Calculated properties

crystal	symmetry	case	theory	result
hexagonal LaH3O3 (0001)	P6_3/m, #176	thickness t = 3.8 Å	GGA-PBEsol	γ_surf 0.44 J/m^2
Ga2Pt4FeMn	P4/mmm, #123	Al_Fe defect, 1/4 substitution	GGA-PBEsol	N(E) within ~0.4 eV of E_F 0.495 states/eV per atom; DOS spin polarization near E_F -45.86 %; total magnetization of the cell 26.05 μB; highest spin moment of any atom 3.681 μB
ordered TaW0.2Mo0.8 (1 1 0)	P4/mmm, #123	thickness t = 4.5 Å	r²SCAN	N(E) within ~0.2 eV of E_F 1.288 states/eV per atom
SnGa3Cu4Sr2	P-4m2, #115	Pd_Cu defect (site 3 of 3), Pd doping level: 25%	r²SCAN	lattice constant a 4.378 Å; unit cell dimension c 10.36 Å; ⟨d⟩ from the doped site to its 5 NNs 2.657 Å; relative change in mean atomic volume 1.602 %